Simulation summary

TM run on InAg5Au4, (100) slab, about 7 Å thick (on the ordered crystal's own axes), with Cu for the outermost Ag finished: work function = 4.53 eV